PET-MAD-S 1.6 (machine-learned potential) run on Al₂NP (space group Pmc2₁) finished: formation energy = -1.0 eV/atom
LDA run on ZrNb3Si4 (space group Pmm2) finished: formation energy = -0.4 eV/atom
AM05 run on Ni3Fe (space group Fm-3m) finished: formation energy = 0.0 eV/atom
MACE-MPA-0 (machine-learned potential) run on SnReS₂Te₂ (space group P3m1) (remark: doubtful: it includes the strain energy of another functional's geometry) finished: formation energy = 0.0 eV/atom
GGA-PBE run on Co-Fe compound CoFe (space group Imma) (remark: doubtful: it includes the strain energy of another functional's geometry) finished: formation energy = 0.0 eV/atom
GGA-PBEsol run on rutile-type WO₂ finished: formation energy = -2.0 eV/atom [expt.: WO2 (P21/c): formation enthalpy -570.66 kJ/mol (298 K)]
r²SCAN run on WMoS₆ (tungsten molybdenum sulfide) (space group P4mm) (remark: doubtful: it includes the strain energy of another functional's geometry) finished: formation energy = -0.1 eV/atom
PET-MAD-S 1.6+D3(BJ) (machine-learned potential) run on InGaAlSb₃ (indium gallium aluminum antimonide) (space group P3m1) finished: formation energy = -0.2 eV/atom
PW91 run on LiPbLaHf₃O₉ (space group P3m1) (remark: doubtful: it includes the strain energy of another functional's geometry) finished: formation energy = -3.0 eV/atom
r²SCAN run on NaBaZrBiO₆ (space group P4₂/mmc) finished: formation energy = -2.4 eV/atom
GGA-PBE run on Mn3PdN (space group P-4m2) (remark: doubtful) finished: formation energy = -0.3 eV/atom
rSCAN run on Si₅C₄Ge (space group I4̄) (remark: doubtful: it includes the strain energy of another functional's geometry) finished: formation energy = 0.0 eV/atom
MACE-MPA-0 (machine-learned potential) run on Fe-Co-Pd compound Fe₅Co₄Pd (space group P4/mmm) finished: formation energy = 0.0 eV/atom
GGA-PBE run on LaPbAlZrO6 (space group F-43m) finished: formation energy = -2.8 eV/atom
GGA-PBEsol run on MgHg₂Zn₅Te₈ (magnesium mercury zinc telluride) (space group P3m1) (remark: doubtful: it includes the strain energy of another functional's geometry) finished: formation energy = -0.4 eV/atom
SCAN run on HfTi3O8 (space group P2/m) (remark: doubtful: it includes the strain energy of another functional's geometry) finished: formation energy = -3.5 eV/atom
LDA run on YAlBN₃ (space group P3m1) finished: formation energy = -1.1 eV/atom
PET-OMat-S (machine-learned potential) run on Hg₃S₂Se (space group P3m1) finished: formation energy = -0.1 eV/atom
GGA-PBEsol run on Ru-Ni-Al compound RuNiAl₂ (space group P4/mmm) finished: formation energy = -0.7 eV/atom
GGA-PBEsol run on CoAgNi (space group P3m1) (remark: doubtful) finished: formation energy = 0.3 eV/atom
LDA run on Ge₂SSe (space group Pmn2₁) (remark: doubtful: it includes the strain energy of another functional's geometry) finished: formation energy = -0.3 eV/atom
GGA-PBE run on LiMgF₃ (lithium magnesium fluoride) (space group Pm3̄m) finished: formation energy = -2.7 eV/atom
GGA-PBE run on Mg₂CdZn₃Se₆ (magnesium cadmium zinc selenide) (space group P3m1) (remark: doubtful: it includes the strain energy of another functional's geometry) finished: formation energy = -0.9 eV/atom
MACE-MPA-0 (machine-learned potential) run on Ge₂SnSiO₈ (space group Immm) finished: formation energy = -2.0 eV/atom
PET-MAD-S 1.6 (machine-learned potential) run on SiGeC₁₄ (space group Imm2) finished: formation energy = 0.6 eV/atom
PET-OMat-S (machine-learned potential) run on ReVS₂Se₂ (space group P3m1) (remark: doubtful: it includes the strain energy of another functional's geometry) finished: formation energy = -0.5 eV/atom
SCAN run on W₂MoO₉ (tungsten molybdenum oxide) (space group P4/mmm) (remark: doubtful: it includes the strain energy of another functional's geometry) finished: formation energy = -2.2 eV/atom
GGA-PBEsol run on AuCuP (gold copper phosphide) (space group P4/nmm) finished: formation energy = 0.2 eV/atom
GGA-PBE run on Cd₆S₃Se₂Te (space group P3m1) finished: formation energy = -0.6 eV/atom
LDA run on Ge₅SiN₈ (space group R3̄m) (remark: doubtful: it includes the strain energy of another functional's geometry) finished: formation energy = -0.5 eV/atom
r²SCAN run on rock-salt TiN (space group Fm-3m) finished: formation energy = -2.0 eV/atom [expt.: formation enthalpy -337.86 kJ/mol (298 K)]
r²SCAN run on Cs₂InAlH₆ (cesium indium aluminum hydride) (space group Fm3̄m) (remark: doubtful: it includes the strain energy of another functional's geometry) finished: formation energy = -0.2 eV/atom